diiron trioxide (C2/m)
functional: DFT (r2SCAN)
maximum atomic magnetic moment μ_max: 3.73 μB
saturation magnetic polarisation Js: 0.00 T
energy gain of the FM state over the most stable alternative spin configuration: -388.1 meV per magnetic atom
measured: Fe2O3 (α, corundum, R-3c): ordered moment 5 μB (for Fe); Fe2O3 (γ, spinel, Fd-3m): saturation magnetisation 0.5 T

O₂RbV (I4̄2d)
functional: r2SCAN+U+rVV10
maximum atomic magnetic moment μ_max: 1.47 μB
saturation magnetic polarisation Js: 0.35 T
energy gain of the FM state over the most stable alternative spin configuration: 9 meV per magnetic atom

cesium trichlorochromate(II) (Pm3̄m)
functional: DFT-PBE
maximum atomic magnetic moment μ_max: 3.53 μB
saturation magnetic polarisation Js: 0.36 T
modulus of the electron spin polarization P(EF): 100 %
energy gain of the FM state over the most stable alternative spin configuration: 82 meV per magnetic atom
measured: CsCrCl3 (phase not stated): ordered moment 3.2 μB (for Cr, neutron diffraction)

Cr2TaNbO8 (Imm2)
functional: DFT (r2SCAN)
maximum atomic magnetic moment μ_max: 2.39 μB
saturation magnetic polarisation Js: 0.00 T
energy gain of the FM state over the most stable alternative spin configuration: -3 meV per magnetic atom

BaMnO₂ (P2₁/c)
functional: r2SCAN+U
maximum atomic magnetic moment μ_max: 3.92 μB
saturation magnetic polarisation Js: 0.00 T
energy gain of the FM state over the most stable alternative spin configuration: -69 meV per magnetic atom

Pt₂Sb₃Sc₃Tc (Imm2)
functional: r2SCAN+rVV10
maximum atomic magnetic moment μ_max: 0.73 μB
saturation magnetic polarisation Js: 0.10 T
modulus of the electron spin polarization P(EF): 22 %
energy gain of the FM state over the most stable alternative spin configuration: 4.8 meV per magnetic atom

CsNp₂O₇ (P4mm)
functional: DFT (r2SCAN)
maximum atomic magnetic moment μ_max: 0.98 μB
saturation magnetic polarisation Js: 0.00 T
energy gain of the FM state over the most stable alternative spin configuration: -21 meV per magnetic atom

Br₈C₄O₄Os₃ (P1̄)
functional: r2SCAN+rVV10
maximum atomic magnetic moment μ_max: 1.16 μB
saturation magnetic polarisation Js: 0.00 T
energy gain of the FM state over the most stable alternative spin configuration: -5 meV per magnetic atom

CoFeHf₂Sb₂ (I4̄2d)
functional: DFT-PBE
maximum atomic magnetic moment μ_max: 1.03 μB
saturation magnetic polarisation Js: 0.10 T
modulus of the electron spin polarization P(EF): 95 %
energy gain of the FM state over the most stable alternative spin configuration: 16 meV per magnetic atom

Cr₃LiO₆ (R3)
functional: r2SCAN+U
maximum atomic magnetic moment μ_max: 2.20 μB
saturation magnetic polarisation Js: 0.87 T
modulus of the electron spin polarization P(EF): 100 %
energy gain of the FM state over the most stable alternative spin configuration: 10.5 meV per magnetic atom

Be₄Ga₃Mn₉ (P4/mmm)
functional: DFT (r2SCAN)
maximum atomic magnetic moment μ_max: 3.73 μB
saturation magnetic polarisation Js: 1.18 T
modulus of the electron spin polarization P(EF): 55 %
energy gain of the FM state over the most stable alternative spin configuration: -38 meV per magnetic atom

La2Co3O9 (P-3m1)
functional: DFT (r2SCAN)
maximum atomic magnetic moment μ_max: 2.12 μB
saturation magnetic polarisation Js: 0.54 T
modulus of the electron spin polarization P(EF): 75 %
energy gain of the FM state over the most stable alternative spin configuration: 75 meV per magnetic atom

BaO₆Ru₂ (Fm3̄m)
functional: r2SCAN+rVV10
maximum atomic magnetic moment μ_max: 1.18 μB
saturation magnetic polarisation Js: 0.00 T
energy gain of the FM state over the most stable alternative spin configuration: -195 meV per magnetic atom

K3CoO2(O2) (Pmma)
functional: r2SCAN+U
maximum atomic magnetic moment μ_max: 2.30 μB
saturation magnetic polarisation Js: 0.30 T
modulus of the electron spin polarization P(EF): 100 %
energy gain of the FM state over the most stable alternative spin configuration: 25 meV per magnetic atom

Sr2CuTaO6 (I4/m)
functional: hybrid DFT (HSE06)
maximum atomic magnetic moment μ_max: 1.14 μB
saturation magnetic polarisation Js: 0.00 T

CrFO (Pnma)
functional: r2SCAN+U
maximum atomic magnetic moment μ_max: 2.31 μB
saturation magnetic polarisation Js: 0.00 T
energy gain of the FM state over the most stable alternative spin configuration: -13 meV per magnetic atom